First-principles data

La3Rh2In3 (space group No. 12) | r2SCAN meta-GGA | average net Bader charge per La atom 1.31 e | average net Bader charge per Rh atom -1.17 e | average net Bader charge per In atom -0.53 e
CaSiN2 (calcium silicon nitride) (space group No. 14) | r2SCAN meta-GGA | average net Bader charge per Ca atom 1.53 e | average net Bader charge per Si atom 3.15 e | average net Bader charge per N atom -2.34 e
Zr2CuZn3 (space group No. 194) | r2SCAN meta-GGA | average net Bader charge per Zr atom 1.12 e | average net Bader charge per Cu atom -0.72 e | average net Bader charge per Zn atom -0.51 e
CeCdI6 (space group P-31m) | r2SCAN+rVV10 | average net Bader charge per Ce atom 1.84 e | average net Bader charge per Cd atom 0.85 e | average net Bader charge per I atom -0.45 e
Ca3Pd5Al2 (space group No. 127) | r2SCAN meta-GGA | average net Bader charge per Ca atom 1.38 e | average net Bader charge per Pd atom -1.50 e | average net Bader charge per Al atom 1.68 e
Y4Au2In5 (space group No. 10) | r2SCAN meta-GGA | average net Bader charge per Y atom 1.63 e | average net Bader charge per Au atom -1.53 e | average net Bader charge per In atom -0.69 e
NbIrP (space group No. 189) | r2SCAN meta-GGA | average net Bader charge per Nb atom 1.38 e | average net Bader charge per Ir atom -0.77 e | average net Bader charge per P atom -0.61 e
Sr3Zn2Ga9 (space group No. 71) | r2SCAN meta-GGA | average net Bader charge per Sr atom 1.31 e | average net Bader charge per Zn atom -0.13 e | average net Bader charge per Ga atom -0.41 e